DFT results

- perovskite BaTiO3 with Ba partly replaced by 1 La and 1 K in 8 formula units, stress-free Cm structure, most stable atomic arrangement found: r2SCAN+rVV10 (remark: not checked against measurements) average bond length d_av of Ti 1.956 Å, d_min of Ti bonds 1.855 Å, effective coordination number (ECoN) of Ti 5.4, greatest distance of any Ti atom from its ideal site 0.18 Å, greatest distance of any O atom from its ideal site 0.11 Å
- 16-formula-unit anatase TiO2 supercell with 1 C substituted for Ti, P1, fully optimized at zero pressure: r2SCAN+rVV10 (remark: not checked against measurements) average bond length d_av of Ti 1.933 Å, effective coordination number (ECoN) of Ti 5.6, average bond length d_av of C 1.283 Å, effective coordination number (ECoN) of C 3
- rutile TiO2–GeO2 with (101) superlattice ordering, sublayers of 3 and 1 cation planes, respectively, stress-free P21/c structure: r2SCAN+rVV10 (remark: not checked against measurements) average bond length d_av of Ti 1.947 Å, d_min of Ti bonds 1.870 Å, effective coordination number (ECoN) of Ti 5.9, greatest distance of any Ti atom from its ideal site 0.13 Å, average bond length d_av of Ge 1.903 Å, d_min of Ge bonds 1.869 Å
- rutile cell of 12 TiO2 formula units in which 2 Zn and 4 Sb occupy Ti sites, lowest arrangement found, stress-free, space group Cmmm: r2SCAN+rVV10 (remark: not checked against measurements) average bond length d_av of Ti 1.946 Å, d_min of Ti bonds 1.871 Å, effective coordination number (ECoN) of Ti 5.6, greatest distance of any Ti atom from its ideal site 0.10 Å, average bond length d_av of Sb 1.980 Å, d_min of Sb bonds 1.934 Å